Within rev-vdW-DF2, atomic N adsorbed on N/Ti-terminated TiN(100) (remark: this method missed its lab check) is found to have a formation energy referenced to gas-phase NH3 and H2 of 1.85 eV.
Within HSE06 on r²SCAN+rVV10 geometries, a substrate-free HfO2 film with a thickness of 6 cation layers, cut parallel to the (100) plane of the polar Pca21 crystal (polar axis [001], replacements of 3 O by 2 N, 1 per side per 25 Å² cell) (remark: not checked against measurements; the k-mesh can miss a band edge) is found to have an ionisation potential averaged over the two faces of 6.81 eV, a mean of the top- and bottom-surface EAs of 2.64 eV and a computed VBM–CBM gap (counting any surface states) of 4.18 eV.
Within HSE06 on r²SCAN geometries, an O atom (bonded to 1 In, 1 Ga and 2 Zn; 2.93 Å from the defect) at an O vacancy holding one H (charge +1; as H on metal; the missing O was bonded to 2 In, 1 Ga and 1 Zn; nearest metals Ga at 1.6 Å, Zn at 2.0 Å, In at 2.2 Å, In at 2.6 Å and Zn at 3.3 Å) in amorphous InGaZnO4 (cooled at 3 K/ps) (remark: such values missed their lab check; a learned potential made the glass) is found to have a NQCC C_Q for ¹⁷O of -3.92 MHz.
Within transition-state theory on rev-vdW-DF2//r²SCAN+rVV10, the reaction [C2H3O2]* + MoF6 → F* + [C2H3O2]MoF5* at a full inhibitor layer of acetic acid (bound by AcOH + OH* → C2H3O2* + H2O; 5.4 per nm²) on amorphous Al2O3 with 7.2 OH/nm² (surface cell area 1.11 nm², p = 10 Pa) (remark: not checked against measurements; from a constrained structure, not a true saddle; one patch of a glass that a learned potential made; other bonds change too; the constraint may raise the top; the product can fall back, so it assumes a further step that takes 1 s; the reference layer relaxed to a lower form; the slab has a lower form; with estimated vibrations) is found to have a log10 of the net turnover frequency in s⁻¹ at 250 °C, neglecting competing reactions of -28.6, a log10 of the net turnover frequency in s⁻¹ at 400 °C, neglecting competing reactions of -25.4 and a log10 of the net turnover frequency in s⁻¹ at 550 °C, neglecting competing reactions of -23.4.
the gas-phase dissociation NbI5⁺ (rearranged) → NbI4⁺ + I was studied in ωB97M-V//ωB97X-D3(BJ) (remark: not checked against measurements), where its D(0 K) equals 0.28 eV.
the gas-phase dissociative electron attachment e⁻ + IrF6 → IrF5⁻ + F was studied in PBE0-D3(BJ)//ωB97X-D3(BJ) (remark: not checked against measurements; includes a large, rough spin-orbit shift), where its minimum energy thermochemically required for the reaction at 0 K equals -1.66 eV.
Within r²SCAN+rVV10, the etch step (*Si)3Si• + BCl3(g) → (*Si)3SiCl + BCl2(g) (the dangling bond taking Cl from BCl3) on Si(111):H (1 H per top Si) (A_cell = 1.15 nm²) is found to have a Si-Cl distance at the transition state (a bond that the reaction forms) of 2.19 Å and a chlorine–boron separation in the transition state for the bond that breaks of 2.25 Å.
Ni_Si in zinc blende SiC (most stable geometry for each charge state) was studied in DD-r²SCAN (remark: not checked against measurements), where its diagonal component of the isotropic elastic dipole tensor, P11 = P22 = P33 (charge state -1, EF at VBM, positive for lattice expansion) equals 4.5 eV.
The reaction C4H10O3P* + H2 → BuPO3H2 + H* at a full inhibitor layer of butylphosphonic acid (bound by BuPO3H2 + OH* → PC4H10O3* + H2O; 4.7 per nm²) on amorphous Ta2O5 with 4.7 OH per nm² (1.27 nm² cell) was studied in r²SCAN+rVV10 (remark: one patch of a glass that a learned potential made; the reference surface relaxed to a lower form; the slab has a lower form), where its H–O separation at the saddle point for the bond that forms equals 1.31 Å, its H–Ta separation at the saddle point for the bond that forms equals 1.95 Å, its transition-state distance of the cleaved H-H bond equals 0.90 Å, its O-Ta interatomic distance at the TS geometry (shorter of two bonds broken in the reaction) equals 2.08 Å, its longer of the two scissile O–Ta bond lengths in the TS geometry equals 3.57 Å and its TS imaginary frequency (lower bound) equals 414 cm^-1.
A surface O atom (bonded to Si, and to Si of the adsorbate; 0.4 Å below the adsorbate-free surface's top heavy atom) beside the adsorbed product of the step O-H* + SiMe3(OMe) → O-SiMe2(OMe)* + CH4 on amorphous SiO2 with 4.1 OH per nm² (coverage 0.69 per nm²) was studied in r²SCAN+rVV10 (remark: one small patch, and a learned potential made the glass; the surface is metastable, as it has a lower form; the product may have lower forms), where its O-Si bond distance equals 1.60 Å and its O(surface)-Si(adsorbate) bond distance equals 1.64 Å.
Within transition-state theory on optB88-vdW//r²SCAN+rVV10, bis(cyclopentadienyl)ruthenium adsorbed on a full inhibitor layer of acetylacetone (enol) (bound by Hacac + NH2* → C5H7O2* + NH3; 3.4 per nm²), less one molecule per cell, on amorphous Si3N4 with 4.3 NH2 and 4.3 NH per nm² (1.16 nm² cell) (remark: not checked against measurements; one patch of a glass that a learned potential made; the slab has a lower form; with estimated vibrations) is found to have a kB T² d ln k_des/dT for molecular desorption at 250 °C of 0.79 eV, a base-10 logarithm of the rate constant for desorption of the intact molecule in s⁻¹ at 150 °C of 6.9, a base-10 logarithm of the rate constant for desorption of the intact molecule in s⁻¹ at 250 °C of 8.7 and a base-10 logarithm of the rate constant for desorption of the intact molecule in s⁻¹ at 350 °C of 9.9.
Within hybrid DFT (HSE06), Hg in R-3m (r²SCAN geometry) (remark: the lattice has imaginary phonons at 295 K in one or more functionals) is found to have a specific Sharvin conductance, (0001) plane of 0.732 ×10¹⁵ S/m², a specific Sharvin conductance, (10-10) plane of 0.602 ×10¹⁵ S/m², a specific Sharvin conductance, (11-20) plane of 0.586 ×10¹⁵ S/m² and a specific Sharvin conductance, (10-11) plane of 0.629 ×10¹⁵ S/m².
interstitial H in a non-crystalline In-Ga-Zn mixed oxide (In:Ga:Zn = 2:1:2 by moles of metal) (structure 1, 161 atoms per cell) was studied in DD-PBE0 + transition-state theory with r²SCAN prefactors (remark: a learned potential made the glass; the activation energy is too high, to judge by measurements), where its diffusion activation energy of the defect (charge state +1, 100–400 °C) equals 1.14 eV and its log10 of the diffusion pre-exponential factor D0 in cm²/s, charge state +1, 100 to 400 °C equals -0.8.
Within HISS, an O vacancy near the interface of amorphous Al2O3 on β-Ga2O3(-201) (4.4 Å into the amorphous Al2O3 from interface 2, at a site bonded to 3 Al) (remark: one site in one model; a nearby site is lower; a lower state of another sort isn't counted; a lower structure may be missing; the same calculation in HSE06 missed its lab check) is found to have a thermodynamic transition level ε(+2/+1) relative to the β-Ga2O3 VBM of 4.83 eV.
The reaction GeH4(g) → GeH3* + H* (dissociative adsorption) at the two atoms of one dimer (bare Si and bare Si) on clean Si(001)-(2×1) with one top-layer Ga neighbour that is not bonded to the reaction site, at the nearest like site (in-plane supercell area 2.36 nm²) was studied in r²SCAN+rVV10 (remark: not checked against measurements), where its adsorption energy before reaction (negative if bound) equals -0.43 eV and its energy of the product relative to the separated reactants equals -2.41 eV.
O in an interstitial site of the (103) symmetric tilt grain boundary about [010] in C11b MoSi2 (one impurity atom per 0.99 nm²) was studied in DFT (PBEsol) (remark: not checked against measurements), where its E_seg,min (bulk interstitial reference in MoSi2, negative = bound) equals -1.17 eV.
Within DFT (r2SCAN), an O atom (bonded to 2 In and 2 Ga at 1.97 to 2.22 Å) in amorphous phase of In-Ga-Zn-O with 2:3:1 cation stoichiometry (defect-free quenched configuration #2) (remark: such values missed their lab check; a learned potential made the glass; the sign means little, as η is near 1) is found to have a NQCC C_Q for ¹⁷O of -2.28 MHz and a η (EFG) of 0.90.
A substrate-free layer, 2.97 nm thick, parallel to the (111) plane of Nb in Im-3m (conduction along [1-21] at 300 K, 31 atomic planes thick) was studied in PBEsol + non-self-consistent spin-orbit coupling on rescaled r²SCAN geometries (remark: not checked against measurements; a slightly lower magnetic state may exist), where its ballistic-limit G/W equals 28.1 G₀/nm, its G_ballistic/A equals 0.740 ×10¹⁵ S/m², its per-area ballistic conductance ratio (G/A)/(G/A)_bulk equals 0.385 and its conductivity relative to bulk at the same constant relaxation time equals 0.181.
Within hybrid DFT (HSE06), an O vacancy near the interface of nitrided SiO2 on Si(001) (1.2 Å into the amorphous SiO2 from interface 1, total charge 0, reaction: Si-Si + H2 → Si-H + H-Si) (remark: one path at one site in one model; not checked against measurements) is found to have a forward activation energy of 2.36 eV, a reverse barrier of 2.17 eV and a reaction energy of 0.19 eV.
Mo(CH3C(CH2)(CH3)N)((CH3)3CN) adsorbed on Mo(111) was studied in RPBE//rev-vdW-DF2 (remark: the same calculation in rev-vdW-DF2 missed its lab check), where its energy of formation from Mo(s), CH4(g), NH3(g) and H2(g) equals 6.29 eV.
the reaction intermediate for Si–O bond cleavage by HF2⁻ in the SiO2 cluster model Si(OH)3-OSi(OH)3 in aqueous solution (1 further explicit water, etchant at 1 mol/L, associative path; at this point: adduct) was studied in ωB97M-V/SMD//B3LYP-D4, where its Wiberg bond order (WBO) of the silicon–oxygen bond to the leaving group equals 0.66, its IAO atomic charge at the Si centre equals 1.91 e, its intrinsic atomic orbital (IAO) charge of the departing oxygen equals -1.03 e and its Wiberg bond order of the new Si–F bond equals 0.46.
C_O in MgO (charge q = 0, 2S = 2, n_def = 1×10²⁰ cm⁻³, T = 300 K, BTE-RTA) was studied in r²SCAN + T-matrix and Boltzmann transport (remark: this method missed its lab check; leaves out scattering by the defect's spin or reorientation; the change in the bonds probably reaches beyond the atoms calculated), where its upper cutoff frequency for 50% of the cumulative phonon thermal conductivity equals 6.1 THz and its phonon mean free path Λ corresponding to a normalized cumulative thermal conductivity of 50% equals 32 nm.
Within DFT-LDA, polar orthorhombic (Pca21) Hf0.5Zr0.5O2 with Lu on 12.5% of the cation sites and compensating vacancies on 3.12% of the O sites (zero stress, single Hf14Zr14Lu4O62 SQS, single domain, axis 1 ∥ long axis, axis 3 ∥ P (fluorite reference)) (remark: not checked against measurements; functionals disagree widely) is found to have a piezoelectric tensor component e33 of -0.71 C m⁻².
Within DFT (r2SCAN), an In atom (neighbours O at 2.04, 2.09 and 2.19 Å; nearest metal In at 3.19 Å; 2.46 Å from the defect) with the most spin in its sphere at an O vacancy holding one H (charge 0; as H on metal; the missing O was bonded to 3 In; nearest metals In at 2.1 Å, In at 2.5 Å, In at 2.5 Å, In at 3.3 Å and In at 3.6 Å) in amorphous In2O3 (remark: not checked against measurements; a learned potential made the glass; it may ionize in a larger cell; this method's Ga and In couplings were 30 to 70% too small in two measured radicals; the isotropic part lacks core polarization; this form is never the stable one in HSE06) is found to have a ¹¹⁵In Fermi contact hyperfine coupling of 4996 MHz, a principal value of A(¹¹⁵In) with the smallest magnitude of 4900 MHz, a ¹¹⁵In A-tensor principal value (middle by absolute value) of 4903 MHz and a ¹¹⁵In hyperfine coupling tensor principal component (largest in magnitude) of 5185 MHz.